{"formula": "zinc-blende GaAs", "sg": "F-43m", "case": "S on As's site next to a vacancy of Ga, charge 0, spin 1, about Cs symmetry, nucleus: As with 3 Ga at 2.44 to 2.46 Å, with the most spin, mean of 2 alike", "xc": "HSE06", "remark": "the ground state is unsure; the isotropic part lacks core polarization; in a test radical the isotropic part was over 25% off the all-electron value", "isotropic ⁷⁵As hyperfine coupling a [MHz]": 199, "axial ⁷⁵As hyperfine coupling b (A∥ = a + 2b) [MHz]": 72.8}